Simulation summary

Within r²SCAN+rVV10, the reaction Mo(cht)(CO)3 → C10H7MoO3* + H* (by C-H scission, on the surface's metal atoms; Mo(cht)(CO)3 = tricarbonyl(cycloheptatriene)molybdenum) at a full inhibitor layer of 3-hexyne (bound by hexyne → C6H9* + ½ H2; 2.8 per nm²) on clean TiN(100) (1.78 nm² surface unit cell) is found to have a Bader charge of the reacting Ti atom at the transition state of 1.89 e, a Bader charge of the reacting C atom at the transition state of -0.02 e and a Bader charge of the reacting H atom at the transition state of -0.35 e.